| Compound | Space group | Case | Functional | Remark | Computed maximum gap around the Fermi energy [eV] | Computed energy gap between occupied and unoccupied states [eV] |
|---|---|---|---|---|---|---|
| Cd2Zn2S3Te | No. 25 | neutral vacant zinc site (VZn) (next to 2 S and 2 Te), 32-atom cell | PBE+D3(BJ) | doubtful: the moment doesn't fit the electron count, so bands are partly filled on this k-mesh | 0.961 | 0.000 |